Computed values

r2SCAN+rVV10 run on unsupported (11-20) film of hexagonal (P-3m1) La2O3, 7 cation layers thick, bare slab, Miller indices for a 3.9 × 3.9 × 6.1 Å cell (remark: not checked against measurements) finished: avg. bond length of surface O (CN = 3) = 2.37 Å, mean Bader charge of 3-coordinate oxygen at the surface = -1.37 e, avg. bond length of surface O (CN = 4) = 2.50 Å, mean Bader charge of 4-coordinate oxygen at the surface = -1.40 e